First-principles data

| compound | space group | case | theory | EA [eV] |
|---|---|---|---|---|
| ScInN2 | P4/mmm | (110) facet, 4.6 Å film | DFT-PBE | 3.72 |
| HfZrO4 | P-421m | (001) facet, 19.3 Å film | DFT-PBEsol | 2.07 |